Simulation summary

TaN (space group I41md)
functional: DFT-r2SCAN
me* (DOS): 1.7 mₑ
effective density of states in the conduction band at 300 K: 5.7e+19 per cm³
energy separation to the next conduction band: 0.72 eV
hole effective mass: 0.21 mₑ
m*_DOS,h: 0.53 mₑ
300 K effective density of valence-band states NV: 9.8e+18 per cm³

Cs2SnAs2S6 (space group P-3m1, #164)
functional: r2SCAN+rVV10
me* (DOS): 0.55 mₑ
effective density of states in the conduction band at 300 K: 1e+19 per cm³
energy separation to the next conduction band: 1.47 eV
hole effective mass: 0.89 mₑ
m*_DOS,h: 1.5 mₑ
300 K effective density of valence-band states NV: 4.4e+19 per cm³